{"formula": "Ag2CdGeS4", "sg": "Pmn21", "xc": "r2SCAN meta-GGA", "strongest Raman line [cm-1]": 355, "strongest Raman line percent of area": 41, "strongest Raman line efficiency [×10⁻⁹ per cm per sr]": 3300, "total Raman efficiency [×10⁻⁹ per cm per sr]": 7800, "mean electronic permittivity": 6.28}
{"formula": "SrCu2SiS4", "sg": "#121", "xc": "r2SCAN meta-GGA", "strongest Raman line [cm-1]": 406, "strongest Raman line percent of area": 37, "strongest Raman line efficiency [×10⁻⁹ per cm per sr]": 1300, "total Raman efficiency [×10⁻⁹ per cm per sr]": 3400, "mean electronic permittivity": 6.30}
{"formula": "Zn4O3S", "sg": "#121", "xc": "r2SCAN meta-GGA", "strongest Raman line [cm-1]": 217, "strongest Raman line percent of area": 86, "strongest Raman line efficiency [×10⁻⁹ per cm per sr]": 310, "total Raman efficiency [×10⁻⁹ per cm per sr]": 360, "mean electronic permittivity": 4.90}
{"formula": "LaCu2", "sg": "#191", "xc": "r2SCAN meta-GGA", "strongest Raman line [cm-1]": 183}